Calculated properties

At the r2SCAN+rVV10 level, the reaction Sc(PMe3)* + 3 F* → Sc vacancy + ScF3(PMe3)(g) at a top Sc atom (originally bonded to 6 F) on ScF3 (100) facet at its site of sixfold coordination (lateral cell area of 1.62 nm²) (remark: not checked against measurements; a state may be metastable; includes a rearrangement of the surface; the vacancy's form may be peculiar to r2SCAN+rVV10) shows an energy to desorb the etch product of 4.44 eV. According to r2SCAN, a Si dangling bond (backed by three Si) with P in place of the Si near the interface of SiO2 on Si0.75Ge0.25(001) strained to Si (0.8 Å into the Si0.75Ge0.25 from interface 2) (remark: one site in one model; shallow levels aren't counted) has a thermodynamically stable charge state for all Fermi levels in the Si0.75Ge0.25 gap of 0.00 e. At the r2SCAN+rVV10//rev-vdW-DF2 level, Cu(Me-amd) adsorbed on Al/Cu-terminated θ-CuAl2(101) (Me-amd: N,N'-dimethylacetamidinate) (remark: the same calculation in rev-vdW-DF2 missed its lab check) shows an E_ad (negative = bound) of -5.46 eV and a formation energy taking Cu(s), CH4(g), NH3(g) and H2(g) as the reference states of 3.05 eV. At the PBEsol ΔSCF on r2SCAN+rVV10 geometries level, an O atom (in CH3O3S, which has no bond to the surface; bonded to S; accepting an H bond from N; one of 3 alike) of reacted MeSO3H (split into CH3O3S (with no bond to the surface) and H (on N)) on NH/TiN(111) (1 ML, bulk-continuation N sites) (adsorbate coverage of 1.08 per nm²) (remark: its lab check passed, but had no case like this; an idealized termination; other products may be lower; the hole is probably overscreened in this small cell) shows an O 1s BE (vs. E_F, one-point calibration to experiment) of 531.50 eV. At the LAK on r2SCAN geometries level, a Ga atom (bonded to 4 O; 3.10 Å from the defect) at an O vacancy with one H 2.9 Å away (charge -1; as H on metal; the missing O was bonded to 2 In, 1 Ga and 1 Zn; the metals nearest to the vacant site are Ga at 1.6 Å, In at 1.9 Å, Zn at 2.3 Å, In at 2.3 Å and Zn at 3.0 Å) in amorphous indium gallium zinc oxide with an atomic ratio of In:Ga:Zn = 2:1:1 (remark: such values missed their lab check; a learned potential made the glass; it may ionize in a larger cell; metals trap two of the electrons, and in HSE06 such forms are almost never as stable as charge +1) shows a NQCC C_Q for Ga-71 of 13.3 MHz. At the r2SCAN+rVV10 level, the etch step SF4(g) → F (on 1 Zn) + SF3 (on 1 S and 1 Zn) (SF4 breaking its S-F bond) on bare zinc-blende ZnS(110) (1.22 nm² cell) shows a Bader atomic charge of the reacting sulfur atom in the transition-state structure of 1.96 e and a Bader atomic charge of the reacting fluorine atom in the transition-state structure of -0.69 e. According to HSE06, substitutional Zn on an Hf site near the amorphous HfO2/amorphous InGa3Zn2O8 interface (0.1 Å from interface 1 in a-InGa3Zn2O8, coordinated by 6 O) (remark: one site in one model; includes a wider rearrangement of the stack; involves a charge at which the stack's own anions bond to each other; not converged with the cell's size; its depth differs with its charge; this method missed its lab check; includes rebonding) has a ΔQ (+1/-2) of 22.6 amu^½ Å. At the PW6B95-D3(BJ)//ωB97X-D3(BJ) level, the product complex of the gas-phase protolysis Ni(CH2CHCH2)Cp + PH3 → Ni(PH2)Cp + CH3CHCH2 (singlet state) (remark: not checked against measurements) shows a 298 K enthalpy referenced to the isolated reactants of -45.9 kJ/mol. According to r2SCAN+rVV10 with HSE06 band edges, nickel substituting for bismuth in rhombohedral bismuth telluride (remark: spin-orbit coupling matters here, and is left out; less sure for a partly filled d or f shell; a charge may not be stable; this method missed its lab check) has a (0/+) donor level above the valence band of 0.04 eV, a (0/+) donor level below the conduction band of 0.80 eV, a (-/0) acceptor level above the valence band of 0.11 eV and a (-/0) acceptor level below the conduction band of 0.73 eV. According to G0W0@ωB97X-D3(BJ)//ωB97X-D3(BJ), gaseous Rh(PF3)4 (name: tetrakis(trifluorophosphine)rhodium) (remark: not checked against measurements) has a vertical ionization energy from occupied level 7 (counted from the HOMO, degenerate levels as one) of 13.3 eV, a vertical ionization energy from occupied level 8 (counted from the HOMO, degenerate levels as one) of 13.5 eV, a vertical ionization energy from occupied level 9 (counted from the HOMO, degenerate levels as one) of 14.1 eV, a vertical ionization energy from occupied level 10 (counted from the HOMO, degenerate levels as one) of 14.8 eV, a vertical ionization energy from occupied level 11 (counted from the HOMO, degenerate levels as one) of 16.1 eV and a vertical ionization energy from occupied level 12 (counted from the HOMO, degenerate levels as one) of 16.5 eV. According to ωB97M-V/SMD//B3LYP-D4, Al–As bond oxidation in Al(OH)2(H2O)-AsH2 (AlAs cluster model) by aqueous Br2 (with 3 extra water molecules treated explicitly, 1 mol L⁻¹ etchant, oxidation via a multistep mechanism) (remark: this method missed its lab check; includes the metal's uptake of water; the metal may hold too few waters) has an electronic energy change on forming the reactant complex from the isolated reactants of -65.6 kJ/mol, an electronic energy of the first intermediate relative to the separated reactants (with the bond whole and no new group other than water on the metal after the oxidant has split) of -288.9 kJ/mol, an electronic energy of the second intermediate relative to the separated reactants (with the bond whole and no new group other than water on the metal after the oxidant has split) of -301.7 kJ/mol, a relative electronic energy of TS3 (Al-As scission, separated reactants set to zero) of -295.8 kJ/mol and an electronic energy of the exit-channel complex relative to the separated-reactant asymptote of -365.8 kJ/mol. At the r2SCAN molecular dynamics level, the recoil ejection of HfF from the surface of reconstruction of clean monoclinic HfO2(001) in which 2 F were then put in place of O at 11.4 per nm² (outward-normal kick to the whole HfF group incl. shared ligands, 2 Hf-O, 4 Hf-F and 1 F-Hf bonds to the surface, Hf 1.22 Å below the highest atom, 1.06 nm² cell, 0 K, one trajectory, 20.23 eV recoil, departing fragment = kicked atoms plus ligands that stayed on them, minus any that broke away) (remark: may be off, as the trajectory didn't conserve energy well) shows a sphere-integrated spin magnetization of the escaping fragment at 349.18 fs of 0.00 μB and a sphere-integrated spin magnetization of the escaping fragment at 391.96 fs of 0.00 μB. According to PBE0-D3(BJ) on r2SCAN+rVV10 geometries, the reaction Nb-O + HF → Nb-F + H-O of one molecule with one Nb-O bond in non-crystalline Nb2O5 (single typical site: bond length 1.9 Å, Nb under attack with 6 O neighbors, departing O with 3 Nb neighbors and angles to the bond of 106° and 131°) (remark: a learned potential made the glass) has a calculated band gap at Γ of the host cell before the molecule is added of 4.87 eV and a calculated Γ-point band gap of the supercell in the pre-reaction complex of 4.88 eV. According to r2SCAN molecular dynamics, the Ga primary knock-on atom (PKA) in As2 Ga1 In1 (CuAu-ordered zinc blende, PKA bonded to 4 As, 144-atom supercell, 0 K, recoil along [0.33 -1 -0.5], 25° from the nearest bond direction, impact parameter 1.0 Å to the As atom 2.3 Å ahead) (remark: not checked against measurements) has a stored energy of the relaxed damage for a recoil energy of 11.9 eV of 3.52 eV, a stored energy of the relaxed damage for a recoil energy of 22.6 eV of 4.50 eV and a stored energy of the relaxed damage for a recoil energy of 24.8 eV of 5.75 eV. According to optB88-vdW//rev-vdW-DF2, the reaction SiI* → I* + Si* on Si/Ti-terminated C54-TiSi2(131) (axes a < b < c) (remark: not checked against measurements) has a reaction energy with each species adsorbed separately of -0.56 eV. According to HSE06, B on Mg's site next to B on Mg's site in MgO (Fm-3m) (charge +1, spin 1/2, about C2 symmetry, nucleus: O with 1 B at 1.49 Å and 5 Mg at 2.10 to 2.41 Å, 1.49 Å from the atom with the most spin, mean of 2 alike) (remark: this charge is never the stable one) has a ¹⁷O principal hyperfine coupling constant (smallest in magnitude) of -13.4 MHz, an intermediate-magnitude principal value of the ¹⁷O hyperfine tensor of -13.6 MHz, a ¹⁷O principal hyperfine coupling constant (largest in magnitude) of -45.2 MHz and a core-polarization contribution to the ¹⁷O isotropic hyperfine coupling constant of 7.81 MHz. At the r2SCAN level, Zn_i at the As core of the full 60° dislocation in GaAs (gallium arsenide) (No. 216) (Burgers vector 1/2⟨110⟩, line along ⟨110⟩, glide plane (111), core structure: glide set, with a 5/7 ring and a single period, one defect per 16.0 Å of line) (remark: not checked against measurements) shows a charge transition level ε(+2/0) at the dislocation core, relative to the bulk VBM of 0.30 eV and a charge transition level ε(+2/0) in the bulk, relative to the VBM of 0.55 eV. According to RPBE on r2SCAN geometries, Os dissolved in NbSi2 (niobium disilicide) (No. 180) (element-rich limits at μ_i = μ_i(pure element) or where a vacancy formation energy reaches zero, other compounds neglected) (remark: not checked against measurements) has a Nb-rich equilibrium activation enthalpy of interstitial diffusion, with its most stable site as the zero of energy of 3.47 eV and a Si-rich equilibrium activation enthalpy of interstitial diffusion, with its most stable site as the zero of energy of 5.05 eV. At the r2SCAN level, CaO (calcium oxide) (No. 225) ([111] tensile deformation with full transverse and shear relaxation) (remark: past the first instability in r2SCAN) shows a lowest vibrational frequency of a small supercell strained 20% in tension (rigid translations removed, imaginary shown as negative) of -3.02 THz, a lowest vibrational frequency of a small supercell strained 22.5% in tension (rigid translations removed, imaginary shown as negative) of -4.56 THz and a lowest vibrational frequency of a small supercell strained 35% in tension (rigid translations removed, imaginary shown as negative) of -8.70 THz. According to ωB97X-D3(BJ), the reactant complex of the gas-phase protolysis Ta(CH3O)5 + N2H4 → Ta(NH2NH)(CH3O)4 + CH3OH (singlet) has a r(Ta–O) of the scissile bond of 1.99 angstrom, a MBO(Ta–O) for the bond broken during the reaction of 0.88, a r(H–N) of the scissile bond of 1.02 angstrom, a MBO(H–N) for the bond broken during the reaction of 0.97, a d(Ta–N) for the bond formed by the reaction of 2.38 angstrom and a tantalum-nitrogen bond order from Mayer analysis for the bond that the reaction forms of 0.43. At the ωB97M-V/SMD//B3LYP-D4 level, the first transition state in the aqueous cleavage of the Zn-O bond of Zn(OH)(H2O)2-OZn(OH)(H2O)2 (a cluster model of an oxide of In, Ga, Zn or Sn, such as IGZO or ITO) by H3PO4 (3 further explicit waters, etchant at 1 mol/L, a path on which the metal first binds the new group; at this point: Zn-O forms) shows a Wiberg bond index of the forming Zn–O bond of 0.04. At the DD-PBE0 on HSE06 geometries level, Zn on Sn's site in rutile SnO2 (P42/mnm) (charge +2, spin 2, about C2v symmetry, nucleus: Zn with 4 O at 1.93 to 2.08 Å, part of the defect, 2.33 Å from the atom with the most spin) (remark: a lower, rearranged state exists) shows a ⁶⁷Zn electric quadrupole coupling e²qQ/h of -26.5 MHz and a local spin population from Voronoi analysis of 0.007 electrons. According to LAK on r2SCAN geometries, an O atom (bonded to 2 In and 2 Ga at 1.90 to 2.32 Å) in amorphous ternary oxide containing indium and gallium in a mole ratio of 1 to 5 (quenched structure 4, no defects) (remark: such values missed their lab check; a learned potential made the glass) has a ¹⁷O NMR quadrupolar coupling parameter C_Q of 2.15 MHz. At the rev-vdW-DF2//r2SCAN+rVV10 level, WF6 on the (0001) face of β-Si3N4 with surface densities of 6.0 nm⁻² Cl and 6.0 nm⁻² NH (coverage 0.67 per nm², reacted: split into WF5Cl (with Cl from the surface, unbound) and F (on Si), 1 W-F bond opened) (remark: not checked against measurements; other products may be lower) shows a reaction energy for chemisorption from the gas, with reaction at the surface (negative = exothermic) of -0.57 eV.